With r2SCAN-D4//ωB97X-D3(BJ), we obtain for gaseous GaCl(NH2)2 (name: diamidochlorogallium) (remark: this method's mean absolute error is over its lab check's limit) a vertical IP of 9.09 eV.